According to r²SCAN, TiCoB [#51] (nonmagnetic calculation) has a crystal density of 6.43 g/cm³, a cohesive energy E_c of 5.88 eV per atom and a DOS at the Fermi level of 0.408 per eV per atom.

At the r²SCAN level, RhVO4 [#113] shows a crystal density of 5.99 g/cm³ and a cohesive energy E_c of 5.42 eV per atom.

At the GGA-PBEsol level, Na3Co(BO3)2 [#2] shows a crystal density of 3.43 g/cm³.

According to r²SCAN, Sr2CoTeO6 [P21/c] has a crystal density of 6.05 g/cm³, a signed distance to the hull of all other phases (positive above) of 12 meV/atom and a cohesive energy E_c of 4.90 eV per atom.